Si(100)-(2×1):F with F–Si–Si–F dimers, Sn atom (bonded to 4 N) of intact adsorbed Sn(NMe2)4, coverage 0.85 per nm²; r2SCAN ΔSCF on r2SCAN+rVV10 geometries (remark: not checked against measurements; at best metastable, as a reacted form is lower; less sure, as electrons probably drifted into a level that the hole pulls down); core-level Sn 3d5/2 binding-energy shift (relative to Sn bonded to 4 N in gaseous Sn(NMe2)4) 1.36 eV; final-state (screening) part of the Sn 3d5/2 shift (relative to Sn bonded to 4 N in gaseous Sn(NMe2)4) -1.15 eV
hydroxylated α-cristobalite SiO2(101) (single silanols, 4.9 OH/nm²), Sn atom (bonded to 2 Cl, and to O of the surface) of intact adsorbed SnCl2, coverage 0.61 per nm²; r2SCAN ΔSCF on r2SCAN+rVV10 geometries (remark: not checked against measurements); core-level Sn 3d5/2 binding-energy shift (relative to Sn bonded to 2 Cl in gaseous SnCl2) -1.03 eV; initial-state part of the Sn 3d5/2 shift (relative to Sn bonded to 2 Cl in gaseous SnCl2) -0.30 eV; final-state (screening) part of the Sn 3d5/2 shift (relative to Sn bonded to 2 Cl in gaseous SnCl2) -0.73 eV
Si0.5Ge0.5(100)-(2×1):H with one H per dimer atom, Sn atom (in C6H18N3Sn; bonded to 3 N, and to Si of the surface) of the adsorbed product of the step Si-H* + Sn(NMe2)4 → Si-Sn(NMe2)3* + HNMe2, coverage 0.82 per nm²; HSE06 ΔSCF on r2SCAN+rVV10 geometries (remark: not checked against measurements; one random arrangement of the alloy; the product may have lower forms); core-level Sn 3d5/2 binding-energy shift (relative to Sn bonded to 4 N in gaseous Sn(NMe2)4) -1.38 eV